| Crystal | Case | Functional | Remark | Segregation energy from a substitutional site in bulk Mo (negative if bound) [eV] |
|---|---|---|---|---|
| Cr at the Σ19 (116) symmetric tilt grain boundary about [1-10] in bcc Mo | solute on the Mo site 3.3 Å away from the interface plane, boundary area of 0.61 nm² per solute atom | r2SCAN meta-GGA | this method missed its lab check | -0.10 |